DFT results

formula & system & method & remark & barrier for holes between the metal Fermi level and the oxide valence band edge [eV] \\
\hline
TiN(001)/amorphous ZrO$_2$/TiN(001) MIM structure & IF2 & HSE06 & one small model of the interface; this method failed its lab check on electron barriers & 4.05 \\